Calculated properties

| formula | case | functional | remark | energy of adsorption, negative when adsorption is favorable [eV] |
|---|---|---|---|---|
| HF adsorbed on α-cristobalite SiO2(101) with 4.9 Si-H per nm² | not dissociated, surface concentration 0.61E14 cm-2 | RPA@PBEsol//r2SCAN+rVV10 | not checked against measurements | -0.22 |
| H2O on Si(100)-(2×1) where every dimer carries one OH on one atom and one H on the other, the OH always on the same side of the row | not dissociated, surface concentration 0.85E14 cm-2 | RPA+rSE@PBEsol//r2SCAN+rVV10 | not checked against measurements | -0.68 |
| ZnMe2 adsorbed on bare α-Al2O3(0001) | not dissociated, surface concentration 0.73E14 cm-2 | RPBE-D3//r2SCAN+rVV10 | not checked against measurements; at best metastable, as a reacted form is lower in r2SCAN+rVV10 | -0.66 |